First-principles data

BaHSI [P6_3mc, #186] / r²SCAN+D3(BJ)-ATM / wavenumber of the lowest-lying optical phonon at the Brillouin zone centre (negative if imaginary): 32.75 cm⁻¹ / mean clamped-ion dielectric constant: 3.295 / directionally averaged long-wavelength refractive index: 1.815 / linear birefringence (e-ray index minus o-ray index): -0.042
GaPt4Ge [P4/mmm, #123] / r2SCAN / density of states within about 0.2 eV of the Fermi energy: 0.161 states/eV per atom / direction-averaged Drude plasma frequency: 5.950 eV / free-carrier plasma energy in the ab plane: 5.957 eV / free-carrier plasma energy in the c direction: 5.937 eV / orientationally averaged ρλ figure of merit: 17.92 10⁻¹⁶ Ω m² / (ρλ)_ab: 17.91 10⁻¹⁶ Ω m²
CdBeGeSO3 [P1, #1] / r2SCAN / atomic volume: 14.2 Å³ per atom
HgAsP [R3m, #160] / r2SCAN / atomic volume: 26.1 Å³ per atom
CdI2-type SiS2 [P-3m1] / PBEsol+D3 / computed E_g: 1.37 eV
Hf3SnH [Pm-3m] / BEEF-vdW / atomic volume: 17.6 Å³ per atom
Sc2InN3 [Immm] / PET-OMAD-S (machine-learned potential) / formation energy per atom: -1.30 eV/atom
SnPtScLi [F-43m, #216], (001) biaxial strain, ε = +1% / MVS / computed E_g: 0.94 eV